DFT results

compound, symmetry, case, method, remark, result
HCHO on the mixed aluminum/ruthenium-terminated RuAl (110) surface, -, -, detailed balance with unit sticking on RPBE//rev-vdW-DF2, the same calculation in rev-vdW-DF2 missed its lab check on binding energies, log₁₀ of the desorption rate coefficient in s⁻¹ at 200 °C 8.1; log₁₀ of the desorption rate coefficient in s⁻¹ at 300 °C 9.7; log₁₀ of the desorption rate coefficient in s⁻¹ at 400 °C 10.8
"polar orthorhombic (Pca2_1) ZrO2, La on 3.12% of cation sites, Sc on 3.12% of cation sites, compensating O vacancies on 1.56% of O sites", -, "zero stress, single Zr30LaScO63 SQS cell, homogeneous polarization switching with polar and spacer layers interchanged", HSE06 on r2SCAN+rVV10 geometries, -, theoretical band gap (at the transition state) 5.07 eV
a-SiO2 (free OH termination) + 2.8 HF(ads)/nm² in a rearranged geometry, -, "reaction HF(g) → HF(surface, split or whole), periodic surface cell, 1.45 nm² in area", RPBE//r2SCAN+rVV10, "not checked against measurements; a rebuilt layer, which a real surface needn't reach; its edge-sharing tetrahedra may be unusually reactive; one patch of a glass that a learned potential made", average reaction energy from 1.4 per nm² to this coverage -0.82 eV
bare β-Ga2O3(010), -, "C atom (in C4H12NSi; bonded to 3 H and N; 2.5 Å above the adsorbate-free surface's top heavy atom) of reacted SiMe2(NMe2)2 (split into C4H12NSi (on Ga and O) and C2H6N (on Ga)), coverage 0.73 per nm²", PBEsol ΔSCF on r2SCAN+rVV10 geometries, "not checked against measurements; the surface is metastable, as it has a lower form; other products may be lower", C 1s binding energy shift relative to C bonded to 3 H and one N in gas-phase SiMe2(NMe2)2 0.98 eV
initial complex formed between MoCl4 and H2O2 in the gas phase before protolytic cleavage to Mo(OOH)Cl3 and HCl, -, multiplicity = 3, r2SCAN-D4//ωB97X-D3(BJ), not checked against measurements, enthalpy at 298 K with respect to the infinitely separated reactants -59.8 kJ mol⁻¹
hydroxylated (-111) surface of monoclinic HfO2 with 2.3 terminal OH/nm² and 2.3 bridging OH/nm², -, "band of the torsion of CH3 bonded to C (mixed with the skeletal bend at Ga bonded to two C and two O; one mode per cell) at the reacting site after the step O-H* + GaEt3 → O-GaEt2* + C2H6, computational cell 1.3 nm² in area", r2SCAN+rVV10, the product may have lower forms, band composition (share of the assigned motion) 66 %
rhombohedral perovskite lanthanum aluminate, -, palladium interstitial defect (Pd_{i}), r2SCAN with HSE06 band edges, a lower state may be missing; less sure for a partly filled d or f shell; r2SCAN misplaces the host's 4f levels; the host's gap may be too narrow, (+/2+) double donor level above the valence band 2.81 eV; (+/2+) double donor level below the conduction band 2.51 eV; (0/+) donor level above the valence band 3.54 eV; (0/+) donor level below the conduction band 1.78 eV
phosphorus, "Cmce, orthorhombic", "black-phosphorus type, lattice parameters a < c < b, tensile strain along [001] with other stresses relaxed", r2SCAN+rVV10, -, transverse strain perpendicular to the loading direction and to [100] at 1% tensile strain 0.1 %; transverse strain perpendicular to the loading direction and to [100] at 2.5% tensile strain 0.2 %; transverse strain perpendicular to the loading direction and to [100] at 5% tensile strain 0.3 %; transverse strain perpendicular to the loading direction and to [100] at 7.5% tensile strain 0.4 %; transverse strain perpendicular to the loading direction and to [100] at 10% tensile strain 0.5 %; transverse strain perpendicular to the loading direction and to [100] at 12.5% tensile strain 0.4 %
3C-SiC, F-43m, "P on Si's site next to a vacancy of Si, 3C polytype, charge -1, Cs symmetry, local vibrational mode: the 2nd highest of 3, mostly of atoms other than the defect's P, in a phonon gap", DFT-r2SCAN, -, largest single-atom fractional contribution to the mode kinetic energy among the 3 C neighbors 1.85 Å away from the P of the defect 0.32; fraction of the mode's kinetic energy on a C atom 1.85 Å from the defect's P atom (2nd largest fraction among 3 such atoms) 0.23; kinetic energy fraction of the mode localised on the 3rd largest contributor of the 3 C neighbours at 1.85 Å from the defect P 0.18
amorphous InGaZnO4 with a surface OH concentration of 6.9 per nm², -, "reaction O-Hf(C5H5)(NMe2)2* + H2O → O-Hf(C5H5)(NMe2)(OH)* + HNMe2 (co-reactant's ligand exchange; following O-H* + HfCp(NMe2)3 → O-Hf(C5H5)(NMe2)2* + HNMe2; the grafted Hf is bonded to two O of the surface), slab model with a 1.16 nm² lateral cell", RPBE//r2SCAN+rVV10, not checked against measurements; one patch of a glass that a learned potential made, "energy of adsorption before reaction, with negative values for bound states -0.28 eV; energy of the separated products relative to the separated reactants 0.03 eV; reaction energy ΔE, separated reactants → separated products, at the most favorable site found -1.06 eV; reaction energy to the adsorbed product state, referenced to the separated reactants, before desorption -0.56 eV; ΔE_des of the gaseous product 0.58 eV"
cubic gallium phosphide, -, "substitutional rhodium impurity at the gallium site (RhGa), spin state with total moment 1 μB for defect charge +1 and 0 μB for defect charge 0", DFT-r2SCAN, the spin is unsure; a lower electronic state was found; such energies were too low in their lab check, "photon energy of vertical emission on electron capture at charge +1, if radiative 1.20 eV; vertical optical transition energy for electron ionization at q = 0 1.67 eV; vertical PL energy, valence band hole captured by the defect at q = 0 0.18 eV; vertical hole photoionization energy of the defect in charge state +1 0.65 eV"
"bare Ge(100), with buckled dimers (p(2×2))", -, "Cl atom (bonded to B; one of 2 alike) of intact adsorbed BCl3, coverage 0.78 per nm²", PBEsol ΔSCF on r2SCAN+rVV10 geometries, "not checked against measurements; partly dissociated, with a bond stretched by over 18%; at best metastable, as a reacted form is lower", ΔBE(Cl 2p3/2) vs. Cl bonded to B in BCl3(g) -2.99 eV